amorphous Si40O70 (SiOₓ, x = 1.75), one N2 molecule, at one cell's lowest site, centred 3.39 Å from the nearest atom of the undisturbed glass, closest contact N to O 3.22 Å by r²SCAN on r²SCAN+rVV10 geometries (remark: not checked against measurements; the glass is a bond-switching model) -> solution energy (from the free gas, negative if bound) -0.10 eV
zirconium carbide (No. 225), interstitial Na atom by PBEsol on r²SCAN geometries (remark: not checked against measurements) -> solution energy (against bulk Na) 7.44 eV
an extra Ga atom in hydrogenated amorphous silicon carbonitride (SiCN:H) with 21% H, charge +1, Fermi level at mid-gap, mean over cells' lowest sites by r2SCAN (remark: not checked against measurements; the glass is a bond-switching model; the guest binds to a flaw of the glass in some cells; the glass settled further in some cells) -> solution energy (against bulk Ga) 0.10 eV
extra Ta atom in fluorosilicate glass (SiOF) with 7% F, charge 0, mean over cells' lowest sites by PBEsol on r²SCAN geometries (remark: not checked against measurements; the glass is a bond-switching model) -> solution energy (against bulk Ta) 3.94 eV, solution energy (against a free Ta atom) -4.99 eV
tantalum carbide (No. 225), Cd substituting for Ta by r2SCAN (remark: not checked against measurements) -> solution energy (against bulk Cd and bulk Ta) 5.12 eV
Ti2AlC (No. 194), helium trapped by the carbon vacancy, He next to 3 Ti, including the vacancy's formation, He taken from He gas, removed C referred to the pure element by r2SCAN (remark: not checked against measurements) -> solution energy (without zero-point energy) 5.67 eV, solution energy (with zero-point energy) 5.76 eV
an extra Y atom in amorphous HfO2, charge +3, Fermi level at mid-gap, mean over cells' lowest sites by HSE06 on r²SCAN geometries (remark: not checked against measurements; a learned potential made the glass; the glass settled further in some cells) -> solution energy (against a free Y atom) -9.32 eV
iridium oxide (No. 136), chlorine trapped by the oxygen vacancy, Cl next to 3 Ir and 5 O, including the vacancy's formation, Cl taken from HCl with release of H2, removed O referred to the pure element by r²SCAN+rVV10 on rescaled r²SCAN geometries (remark: not checked against measurements) -> solution energy (without zero-point energy) 3.99 eV, solution energy (with zero-point energy from r2SCAN) 4.02 eV
GeSe2 with an amorphous structure, one Kr atom, at one cell's lowest site, centred 1.89 Å from the nearest atom of the undisturbed glass, closest contact Kr to Se 3.53 Å by r²SCAN on r²SCAN+rVV10 geometries (remark: not checked against measurements; a learned potential made the glass; counted from a lower form of the glass) -> solution energy (from the free gas, negative if bound) 0.08 eV
amorphous LaAlO3, one N2 molecule, at one cell's lowest site, centred 2.43 Å from the nearest atom of the undisturbed glass, closest contact N to O 2.57 Å by r²SCAN+rVV10 (remark: not checked against measurements; a learned potential made the glass; bonds of the glass change) -> solution energy (from the free gas, negative if bound) 1.03 eV, zero-point correction to the solution energy 0.07 eV
amorphous HfAl2O5 with one added Ti atom, charge 0, mean over cells' lowest sites by PBEsol on r²SCAN geometries (remark: not checked against measurements; a learned potential made the glass; the glass settled further in some cells) -> solution energy (against bulk Ti) 1.20 eV, solution energy (against a free Ti atom) -4.62 eV
tantalum (No. 229), interstitial Li atom by optB86b-vdW on r²SCAN geometries (remark: not checked against measurements) -> solution energy (against bulk Li) 4.14 eV
La2Si2O7 with an amorphous structure, one H2 molecule, at one cell's lowest site, centred 2.59 Å from the nearest atom of the undisturbed glass, closest contact H to O 2.36 Å by PBE0-D3(BJ) on r²SCAN+rVV10 geometries (remark: not checked against measurements; a learned potential made the glass) -> solution energy (from the free gas, negative if bound) -0.10 eV
titanium diboride (No. 191), Cd substituting for B, rich limits set by the pure elements or spontaneous vacancies, ignoring other compounds by r2SCAN (remark: not checked against measurements; may not be converged with the cell's size) -> solution energy (Ti-rich, Cd from bulk Cd) 6.70 eV, solution energy (B-rich, Cd from bulk Cd) 8.38 eV
amorphous Hf2Si2O5N2 with one added Co atom, charge +2, Fermi level at mid-gap, mean over cells' lowest sites by HSE06 on r²SCAN geometries (remark: not checked against measurements; a learned potential made the glass) -> solution energy (against a free Co atom) -3.08 eV
zirconium nitride (No. 225), K substituting for Zr by RPBE on r²SCAN geometries (remark: not checked against measurements) -> solution energy (against bulk K and bulk Zr) 4.54 eV
tantalum disilicide (No. 180), interstitial C atom, most stable site, C next to 2 Si and 1 Ta, C taken from CH4 with release of H2 by r²SCAN+rVV10 on rescaled r²SCAN geometries (remark: not checked against measurements) -> solution energy (without zero-point energy) 4.72 eV, solution energy (with zero-point energy from r2SCAN) 4.19 eV
Ru2Al3 (No. 139), Nb substituting for Ru, rich limits set by the pure elements or spontaneous vacancies, ignoring other compounds by r2SCAN (remark: not checked against measurements) -> solution energy (Ru-rich, Nb from bulk Nb) 1.80 eV, solution energy (Al-rich, Nb from bulk Nb) -0.11 eV
trimolybdenum silicide (No. 223), Au substituting for Si, rich limits set by the pure elements or spontaneous vacancies, ignoring other compounds by PBEsol on r²SCAN geometries (remark: not checked against measurements) -> solution energy (Mo-rich, Au from bulk Au) 0.49 eV, solution energy (Si-rich, Au from bulk Au) 1.97 eV
Ga2O3 with an amorphous structure, one Kr atom, at one cell's lowest site, centred 2.58 Å from the nearest atom of the undisturbed glass, closest contact Kr to O 2.89 Å by r²SCAN on r²SCAN+rVV10 geometries (remark: not checked against measurements; a learned potential made the glass) -> solution energy (from the free gas, negative if bound) 0.87 eV
Mo3Al (Pm-3n), Ag on Mo's site by r2SCAN (remark: not checked against measurements) -> solution energy (against bulk Ag and bulk Mo) 2.54 eV
molybdenum mononitride (No. 62), interstitial P atom, most stable site, P takes a site of N and pushes that atom out, P next to 6 Mo and 7 N, host N displaced off the lattice sites, P taken from PH3 with release of H2 by r2SCAN (remark: not checked against measurements; the defect's cell may have distorted, which slightly raises its energy; the small cell strains the interstitial, raising its energy) -> solution energy (without zero-point energy) 4.57 eV, solution energy (with zero-point energy) 4.41 eV
Ta2N (P-31m), Sb on Ta's site by optB86b-vdW on r²SCAN geometries (remark: not checked against measurements) -> solution energy (against bulk Sb and bulk Ta) 4.34 eV
amorphous Ge2As3Se5 with one added Rh atom, charge +3, Fermi level at mid-gap, mean over cells' lowest sites by DD-PBE0 on r²SCAN geometries (remark: not checked against measurements; a learned potential made the glass; the guest binds to a flaw of the glass in some cells; the glass settled further in some cells) -> solution energy (against a free Rh atom) -3.74 eV
vanadium aluminum carbide (No. 194), Zn substituting for Al by RPBE on r²SCAN geometries (remark: not checked against measurements) -> solution energy (against bulk Zn and bulk Al) 0.50 eV
TiSi (Pnma), Ca on Si's site, rich limits set by the pure elements or spontaneous vacancies, ignoring other compounds by r2SCAN (remark: not checked against measurements) -> solution energy (Ti-rich, Ca from bulk Ca) 3.50 eV, solution energy (Si-rich, Ca from bulk Ca) 5.11 eV
ditungsten carbide (No. 162), Au substituting for C, the lowest of the inequivalent sites, rich limits set by the pure elements or spontaneous vacancies, ignoring other compounds by PBEsol on r²SCAN geometries (remark: not checked against measurements) -> solution energy (W-rich, Au from bulk Au) 5.91 eV, solution energy (C-rich, Au from bulk Au) 6.12 eV
ZrB2 (P6/mmm), Au on B's site, rich limits set by the pure elements or spontaneous vacancies, ignoring other compounds by RPBE on r²SCAN geometries (remark: not checked against measurements; may not be converged with the cell's size) -> solution energy (Zr-rich, Au from bulk Au) 3.30 eV, solution energy (B-rich, Au from bulk Au) 4.79 eV
OsAl (No. 221), Sn substituting for Al by r2SCAN (remark: not checked against measurements) -> solution energy (against bulk Sn and bulk Al) 1.92 eV
tungsten disilicide (No. 139), sulfur trapped by the silicon vacancy, S next to 5 W and 9 Si, including the vacancy's formation, S taken from S2 gas, removed Si referred to the pure element by r2SCAN (remark: not checked against measurements; vacancy energies converge slowly with the cell's size in this crystal) -> solution energy (without zero-point energy) 1.48 eV, solution energy (with zero-point energy) 1.52 eV
one additional Sb atom in an sp²-bonded amorphous BN network, charge -1, Fermi level at mid-gap, mean over cells' lowest sites by r²SCAN+rVV10 on r²SCAN geometries (remark: not checked against measurements; the glass is a bond-switching model; the guest binds to a flaw of the glass in some cells; an electronic state is unsure; the glass settled further in some cells) -> solution energy (against bulk Sb) 1.14 eV, solution energy (against a free Sb atom) -1.65 eV
Ta5N6 (P63/mcm), Sc on Ta's site, the lowest of the inequivalent sites by r2SCAN (remark: not checked against measurements; the ideal crystal is unstable in this method) -> solution energy (against bulk Sc and bulk Ta) -2.95 eV